Calculated properties

gas-phase dissociation SnH2(OMe2) → SnH(OMe2) + H; ωB97M-V//ωB97X-D3(BJ) (remark: not checked against measurements); energy required to break the bond at T = 0 K: 2.76 eV
BH3 adsorbed on Rh(111) precovered with 1.3 acac per nm², 1.57 nm² cell, acac: acetylacetonate; r²SCAN+rVV10//rev-vdW-DF2 (remark: the same calculation in rev-vdW-DF2 missed its lab check on clean surfaces; the slab's lower magnetic state isn't used; the clean surface's cell may differ in width); ΔE$_{ads}$ relative to the clean surface (positive = weaker adsorption): 0.04 eV
the reaction SiCl3N(C(CH3)(NCH3))(CH3)* → SiCl2N(C(CH3)(NCH3))(CH3)* + Cl* on Co/Si-terminated CoSi(100); r²SCAN+rVV10//rev-vdW-DF2 (remark: the same calculation in rev-vdW-DF2 missed its lab check; a lower, chelated state may have been missed; DFT didn't follow the whole path; the slab's lower magnetic state isn't used); E$_a$ from the adsorbed reactant: 0.25 eV
Ge:Hf$_{0.5}$Zr$_{0.5}$O$_2$, tetragonal P42/nmc, 6.25% cation-site substitution with 3.12% O-site vacancies that are not charge-compensated, 0 GPa, Hf$_{15}$Zr$_{15}$Ge$_2$O$_{62}$ quasirandom supercell, single configuration; DFT (LDA) (remark: not checked against measurements; the cell is held, and may deform if free); mean electronic dielectric constant: 5.50
amorphous InGaZnO4, Zn atom (bonded to 4 O; 2.81 Å from the defect) at an O vacancy holding one H (charge +1; as H on metal; the missing O was bonded to 1 In, 1 Ga and 1 Zn; nearest metals Ga at 1.7 Å, Zn at 2.1 Å, In at 2.3 Å, Zn at 2.8 Å and Zn at 3.0 Å); HSE06 on r²SCAN geometries (remark: such values missed their lab check; a learned potential made the glass); ⁶⁷Zn NMR quadrupolar coupling parameter C_Q: -17.9 MHz
α-quartz silicon dioxide (P3$_2$21), Fe substitutional on Si; hybrid DFT (HSE06); nearest-neighbour Fe–O distance, charge state -2: 1.94 Å; Fe dopant offset from the lattice site at q = -2: 0.16 Å
N_O defect in a-In-Ga-O (In/Ga = 2/1), O site, d(Ga–O) = 1.87, 1.92 Å and d(In–O) = 2.24 Å in the defect-free cell; HSE06 (relaxed in HSE06) (remark: a learned potential made the glass; not checked against measurements, and a related check on crystals missed; the RPA puts such levels lower in energy; one site in one model; may include the glass's own relaxation); (+1/−1) thermodynamic transition level below the conduction band edge: 0.32 eV
zinc-blende BP (F-43m), interstitial N, charge +1; hybrid DFT (HSE06) (remark: from a small supercell, whose images affect the defect strongly); on-site force constant of N along the softest direction: 5.2 eV/Å²; N self-force constant in the principal direction of intermediate stiffness: 36.4 eV/Å²; on-site spring constant k$_{max}$ of nitrogen in the direction of greatest stiffness: 49.3 eV/Å²
OH-terminated amorphous Al$_2$O$_3$ (7.2 OH nm⁻²), reaction HfI4 → HfI3* + I*, at a gas pressure of 10 Pa, in a 1.11 nm² simulation cell; transition-state theory on ωB97M-V//r²SCAN+rVV10 (remark: r2SCAN+rVV10 missed its lab check on sticking probabilities; includes a surface proton's move; one patch of a glass that a learned potential made; other bonds change too; the slab has a lower form); log10(k/s⁻¹) from the adsorbed state at 250 °C: 10.3
gas-phase reaction ZnCl(NEt2) → ZnHCl + EtN=CHMe; CCSD(T)//PBE0-D3(BJ) (remark: not checked against measurements); ΔH‡_298K for a single step: 172.3 kJ mol⁻¹
(001)-stacked superlattice of perovskite-structured SrTiO$_3$ and BaTiO$_3$, repeating sequence of 3 then 1 cation planes, unstressed cell; HSE06 on r²SCAN+rVV10 geometries (remark: not checked against measurements); total energy minus the combined energy of 0.75 SrTiO$_3$ and 0.25 BaTiO$_3$, each in the perovskite structure: 14.6 meV per formula unit
TaPd$_2$ intermetallic (Immm); PBEsol + Boltzmann transport (remark: the same calculation in r2SCAN missed its lab check); ρ$_{ph}$ along the a axis at 673 K: 25.2 micro-ohm cm; phonon-limited electrical resistivity along b at 673 K: 24.8 micro-ohm cm; c-axis phonon-limited resistivity at 673 K: 62.6 micro-ohm cm; orientationally averaged phonon-limited resistivity at 673 K: 31.3 micro-ohm cm
gas-phase dissociation MnCp(OH) → MnCp + OH; PBE0-D3(BJ)//ωB97X-D3(BJ) (remark: not checked against measurements); energy required to break the bond at T = 0 K: 4.03 eV
reaction Ru(C6H6)* + O* → Ru* + cyclo[CH(O)CHCHCHCHCH]* on Ru(0001); RPBE//rev-vdW-DF2 (remark: this method puts whole depositions too far uphill); ΔE$_r$ (each adsorbed species calculated separately): 1.57 eV
tantalum replacing one host atom in the outermost plane of the iridium (100) surface; BEEF-vdW on rescaled rev-vdW-DF2 geometries (remark: the same calculation in rev-vdW-DF2 missed its lab check on pure metals; the real surface reconstructs, unlike this one); energy to replace one iridium atom with tantalum using the elemental solids as reservoirs: -1.46 eV; segregation energy ΔE$_{seg}$ referenced to a like site 3.8 Å beneath the surface (negative values favour this site): 0.45 eV
LaRhIn (P-62m), r2SCAN structure; DFT (r2SCAN); ρ₀λ product along a (constant mean free path approximation): 22.5 ×10⁻¹⁶ Ω m²; resistivity–mean free path product for transport along c, constant-λ approximation: 12.3 ×10⁻¹⁶ Ω m²; ρ·λ (constant-MFP model, with ρ taken as 3/Tr σ): 17.6 ×10⁻¹⁶ Ω m²